First-principles data

With r²SCAN, we obtain for rhombohedral KPrCdS3 (space group R3m, rhombohedral) a density of 3.92 g/cm³ and an energy above competing phases of 27 meV/atom. Calculations on tetragonal BeGa2O4 (space group I-4, tetragonal) with r²SCAN yield a density of 4.69 g/cm³, an energy above competing phases of 117 meV/atom and a cohesive energy of 5.20 eV/atom. With PET-MAD, in a cluster expansion on structures that the potential relaxed and DFT didn't, we obtain for Y2Zn15Al2 (space group R-3m) (pair: Al Zn) (remark: not scaled to DFT) an ordering energy by a learned potential's cluster expansion, scaled to DFT of 8 meV per atom. Calculations on trigonal ZnGaON (space group P3m1, trigonal) with HSE yield an energy of formation of -1.06 eV/atom. With Boltzmann equation in r2SCAN+U, we obtain for YNi2ScO7 (space group Imma) (temperature: 300) a mean lattice thermal conductivity in r2SCAN+U at 300 K of 4.08 W/(m K), a lattice thermal conductivity in its worst direction at 300 K by the Boltzmann equation in r2SCAN+U of 3.69 W/(m K), a ratio of the best direction's lattice thermal conductivity to the worst's at 300 K by the Boltzmann equation in r2SCAN+U of 1.21, a mean width of the phonons, as a share of their frequency, in r2SCAN+U at 300 K of 4.0 % and a share of the lattice thermal conductivity that is tunnelling between modes at 300 K by the Boltzmann equation in r2SCAN+U of 17.49 %. Calculations on CuAlAs2 (space group P-421m) with r2SCANh yield an electronic permittivity of 11.98, a lowest optical vibration at Γ of 71 cm⁻¹ and a highest vibration at Γ, with the longitudinal shift of 361 cm⁻¹. With r²SCAN, we obtain for tetragonal Cd2SiAs4 (space group I-4, tetragonal) an energy of formation of 0.06 eV/atom. Calculations on trigonal MgSn2Sb3 (space group P-3m1, trigonal) with r²SCAN yield a shear modulus of 20 GPa and a Young's modulus of 54 GPa. Calculations on orthorhombic SrNb2O4 (space group Pbcm, orthorhombic) with r²SCAN yield a bulk modulus of 160 GPa. Calculations on cubic Y2O3 (space group Ia-3) with r²SCAN yield a density of 5.02 g/cm³, an energy above competing phases of -550 meV/atom and a cohesive energy of 7.22 eV/atom. In experiments on Y2O3 (Ia-3), the density is 5.03 g/cm³ (cubic, theoretical density) and the cohesive energy is 7.257 eV per atom (heats of formation). With r²SCAN, we obtain for La2BiO2 (space group I4/mmm) a least plasma energy over polarisations of 0.17 eV, a ratio of the second-greatest to the greatest of the three principal plasma energies of 1, a share of sunlight that a flat surface absorbs of 52 %, a transmittance of daylight through a film 10 nm thick of 93 %, a plasmonic quality −ε1/ε2 at 633 nm of 0.00 and a reflectance at 633 nm of 43 %. Calculations on monoclinic Na2Sn2S3 (space group Cm, monoclinic) with DD-r2SCANH with spin-orbit coupling yield an excess of the least direct gap over the band gap by DD-r2SCANH of 0.05 eV. With r²SCAN, we obtain for a (211)-oriented surface of cubic Na8Li(CN2)3(N3)3 (space group Pm-3m, cubic) a surface energy of 0.90 J/m2. Calculations on the (01-12) surface of Mo3S3Br (space group R-3) with r2SCAN+rVV10 yield a surface energy of 0.68 J/m2. With r2SCAN+U, we obtain for monoclinic VWO4 (space group P21/c, monoclinic) a volume of 10.9 Å³/atom. With r²SCAN, we obtain for rhombohedral BeGaBO4 (space group R3, rhombohedral) a Debye mean of the sound speeds of 5.37 km/s, a highest sound speed in any direction of 10.14 km/s, a lowest sound speed in any direction of 4.51 km/s, an acoustic impedance of a polycrystal of 36.8 MRayl and a least lattice thermal conductivity at 300 K by Cahill's model of 1.64 W/(m K). Calculations on orthorhombic Cu2Pd3O5 (space group Cccm, orthorhombic) (temperature: 300) with Boltzmann equation in r2SCAN+U (remark: without scattering by spins) yield a mean lattice thermal conductivity in r2SCAN+U at 300 K of 50.8 W/(m K), a lattice thermal conductivity in its worst direction at 300 K by the Boltzmann equation in r2SCAN+U of 40.11 W/(m K) and a ratio of the best direction's lattice thermal conductivity to the worst's at 300 K by the Boltzmann equation in r2SCAN+U of 1.43. With r²SCAN, we obtain for a (110)-oriented surface of tetragonal Pt2HgCd (space group I4/mmm, tetragonal) a work function of 4.30 eV. With r2SCAN+U, we obtain for trigonal LuCu2ScO4 (space group P-3m1, trigonal) a computed band gap of 3.09 eV. Calculations on trigonal HfTi2C3 (space group P-3m1, trigonal) with r²SCAN yield a volume of 10.9 Å³/atom. With r²SCAN, we obtain for CoRu3Sb9Te3 (space group R-3) a bulk modulus of 96 GPa. Calculations on Al2Si7C7N2 (space group P3m1) with r²SCAN yield an electronic permittivity by r2SCAN of 6.03. Calculations on ZnSiN2 (space group I-42d) (temperature: 300) with Boltzmann equation in r2SCAN yield a mean lattice thermal conductivity in r2SCAN at 300 K of 54.2 W/(m K), a lattice thermal conductivity in its worst direction at 300 K by the Boltzmann equation in r2SCAN of 52.30 W/(m K), a ratio of the best direction's lattice thermal conductivity to the worst's at 300 K by the Boltzmann equation in r2SCAN of 1.11, a mean width of the phonons, as a share of their frequency, at 300 K by the Boltzmann equation in r2SCAN of 0.70 % and a share of the lattice thermal conductivity that is tunnelling between modes at 300 K by the Boltzmann equation in r2SCAN of 0.34 %. With r²SCAN, we obtain for orthorhombic CaHf2N3 (space group Pnma, orthorhombic) a volume of 12.3 Å³/atom.